tungsten vacancy at the silicon/tungsten-terminated (110) face of WSi2 in the C11b structure, bulk-truncated surface / RPBE + transition-state theory with r²SCAN vibrations (remark: the same calculation in r2SCAN missed its lab check on pure metals' adatoms; its lowest form is Si vacancy plus Si on W's site; this ideal face wouldn't be stable in equilibrium) / log10 of the surface-defect hopping diffusivity in cm²/s at 300 °C, parallel to [-110]: -18.7